Simulation summary

At the LAK on r2SCAN geometries level, an O atom (bonded to 1 In, 1 Ga and 1 Zn; 2.83 Å from the defect) at interstitial H (charge +1; as a hydroxyl; nearest metals Ga at 2.4 Å, In at 2.6 Å, In at 2.7 Å, In at 2.8 Å and In at 3.1 Å) in amorphous multicomponent oxide with In, Ga and Zn cations in a mole ratio of 2:1:3 (remark: such values missed their lab check; a learned potential made the glass) shows a quadrupole coupling C_Q of ¹⁷O of 2.84 MHz.

At the r2SCAN+rVV10 level, the α-PbO<sub>2</sub> form of TiO<sub>2</sub> co-doped on the Ti sublattice with 2 La and 1 W per 8 formula units (lowest-energy config. found, stress σ = 0, s.g. C2) (remark: not checked against measurements; the α-PbO2-type cell is partly reconstructed; the α-PbO2-type cell's phonons weren't tested) shows a shortest lattice constant of 4.718 Å, a middle lattice constant of 5.209 Å, a longest lattice constant of 5.733 Å, a volume per formula unit of 35.15 Å³ and a largest displacement from an ideal site of 0.67 Å.

According to HSE, an oxygen–hafnium divacancy in monoclinic hafnium dioxide [P2<sub>1</sub>/c] (charge -1, spin 1/2, on the O site with 3 Hf at a mean 2.08 Å, about C1 symmetry, nucleus: O with 2 Hf at 2.12 to 2.19 Å, with the most spin) (remark: this charge is never the stable one) has a principal ¹⁷O hyperfine value (smallest in size) of 83.6 MHz, a principal ¹⁷O hyperfine value (middle in size) of 84.9 MHz, a principal ¹⁷O hyperfine value (largest in size) of -303 MHz and a core-polarization part of the isotropic ¹⁷O hyperfine coupling of 110 MHz.

According to HSE, Al-vacancy-assisted migration of Al-site Zr in wurtzite aluminium nitride [P6<sub>3</sub>mc] (path: the lowest for long-range travel, charge -2) (remark: not checked against measurements) has a migration barrier of 3.04 eV.

At the a mean-field microkinetic model on optB88-vdW//rev-vdW-DF2 (worse than guessing on published processes) level, thermal ALD of Ir on Ir(111) from IrH(PF3)4, then O2, then H2 (doses: 10 Pa for 2 s then 100 Pa for 10 s then 100 Pa for 10 s, with 5 s purges) (remark: this model missed its lab check; etching; that may be false, as this functional puts deposition too far uphill; the outcome rests on a by-product's vapour pressure, which is very unsure; etching may be this functional's error) shows a net Ir growth per cycle (400 °C) of -2.0 atoms/nm².

According to r2SCAN+rVV10, the reaction Ru(tmm)(CO)3 → Ru(tmm)(CO)2* + CO (Ru(tmm)(CO)3 = tricarbonyl(trimethylenemethane)ruthenium) at a full inhibitor layer of butanethiol (bound by BuSH + OH* → C4H9S* + H2O; 3.0 per nm²) on hydroxylated monoclinic ZrO<sub>2</sub>(-111) facet bearing 4.5 bridging OH groups per square nanometer (simulation cell cross-section 1.33 nm²) (remark: not checked against measurements; a spectator ligand has slipped on or left its metal; the separated products may be too high) has a reaction energy (from the separated reactants to the separated products) of 1.39 eV.

At the r²SCAN level, Zn-doped Σ5 (210)[001] symmetric tilt grain boundary of bcc Mo (one Mo atom replaced by solute per 0.89 nm² of GB, 2.3 Å from the boundary plane) (remark: this method missed its lab check) shows a segregation energy from a substitutional site in bulk Mo (negative if bound) of -0.38 eV.

At the PBE0-D3(BJ)//ωB97X-D3(BJ) level, the gas-phase DEA channel GeCl<sub>2</sub>(OH) + e⁻ → GeCl<sub>2</sub>⁻ + OH (remark: not checked against measurements) shows a thermochemical threshold energy at 0 K of 0.71 eV.

At the r2SCAN+rVV10 level, the tetragonal polymorph of HfO<sub>2</sub> (P42/nmc) with germanium replacing 18.8% of the host cations (unstressed, disorder represented by a single Hf<sub>26</sub>Ge<sub>6</sub>O<sub>64</sub> quasirandom cell) (remark: this method missed its lab check; the monoclinic phase is strongly distorted; the tetragonal cell is distorted, and is tetragonal only on average) shows an energy relative to the monoclinic phase of 8.7 meV per formula unit.

According to scalar-relativistic r2SCAN, the boron–tungsten neutral-atom pair in isolation (energetically most favorable electronic state identified) has an energy of the next electron configuration found above the lowest (1.6 Å apart) of 0.68 eV and an energy of the next electron configuration found above the lowest (1.8 Å apart) of 0.02 eV.

According to rev-vdW-DF2, a (021) slab of ScSi (scandium monosilicide) [Cmcm] (outer planes as cut: Sc/Si/Si/Sc at depths of 0.0/1.1/1.6/2.8 Å, axes: 4.0 × 9.9 × 3.7 Å) (remark: not checked against measurements) has a surface energy of 2.05 J/m2.

According to HISS, interstitial O near the interface of amorphous Al2O3 on amorphous InGaZn4O7 (1.4 Å into the amorphous Al2O3 from interface 2, bonded to 2 Al + 1 In at charge +1, bonded to 2 Al + 1 In at charge -2) (remark: one site in one model; the defect moves or rebonds away from this site; its depth differs with its charge; the same calculation in HSE06 missed its lab check) has a transition level above valence band of amorphous InGaZn4O7 (0/-2) of 1.98 eV.

At the HSE06 on r2SCAN geometries level, an O atom (bonded to 2 In, 1 Ga and 1 Zn; 3.05 Å from the defect) at an O vacancy holding one H (charge +1; as H on metal; the missing O was bonded to 1 In and 3 Zn; nearest metals Zn at 1.8 Å, In at 2.1 Å, Zn at 2.4 Å, Zn at 2.4 Å and In at 3.6 Å) in amorphous multicomponent oxide with In, Ga and Zn cations in a mole ratio of 5:1:6 (remark: such values missed their lab check; a learned potential made the glass) shows a quadrupole coupling C_Q of ¹⁷O of 1.87 MHz.

According to r2SCAN-D4//ωB97X-D3(BJ), gaseous Ir(NH2)2⁺ (triplet, cation of: diamidoiridium) (remark: the singlet is spin-contaminated, so the true gap is probably about twice this; a ground state's spin is unsure) has an electronic energy of the singlet relative to the triplet of 0.12 eV.

According to r2SCAN+rVV10, H2O adsorbed on a full inhibitor layer of butanethiol (bound by BuSH → C4H9S* + ½ H2; 5.7 per nm²) on clean Ru(0001) (simulation cell cross-section 1.57 nm²) has a change in the cell's dipole moment on adsorption (positive if its positive end points outward) of -0.01 e Å, a change in work function on adsorption of 0.00 eV, a zero-point correction to the adsorption energy of 0.08 eV and a harmonic entropy of adsorption (250 °C, 1 bar) of -136 J/(mol K).

According to harmonic transition-state theory on RPBE//rev-vdW-DF2, the reaction NH* → H* + N* on Si-terminated TiSi(210) (axes b < c < a) has a log10 of the forward rate constant in s⁻¹ (200 °C) of -1.7, a log10 of the forward rate constant in s⁻¹ (300 °C) of 0.9, a log10 of the forward rate constant in s⁻¹ (400 °C) of 2.8 and a log10 of the backward rate constant in s⁻¹ (300 °C, per site at unit coverages) of 3.7.